Simulation summary

[PBEsol] InAlN2 in P3m1, -3% uniaxial strain along [0001]: volume = 12.7 Å³ per atom